Q: What does PBEsol give for MoIr$_{3}$Al$_{2}$ in P4/mmm?
A: The volume is 13.7 Å³/atom.

Q: What does SevenNet-0 (machine-learned potential) give for TiSb$_{4}$ in Cmmm?
A: The volume is 25.7 Å³/atom.